Calculated properties

Task: estimate the hybrid DFT (HSE06) result for interstitial C near the interfaces of SiO$_2$ on 4H-SiC(0001) and (000-1) (0.6 Å into the amorphous SiO2 from interface 2, the C face, (000-1), of 4H-SiC against SiO2, bonded to 1 C + 2 O at charge +2, bonded to 1 C + 1 H + 1 O + 1 Si at charge -2) (remark: one site in one model; a metastable level; includes a wider rearrangement of the stack; this method missed its lab check).
Answer: (+2/+1) charge transition level above the VBM of 4H-SiC 0.96 eV, E$_{CBM}$ − ε(+2/+1) in 4H-SiC 2.18 eV, defect level (+2/+1) above E$_V$ of a-SiO$_2$ 3.28 eV and E$_C$ − E$_t$ (+2/+1, a-SiO$_2$) 4.19 eV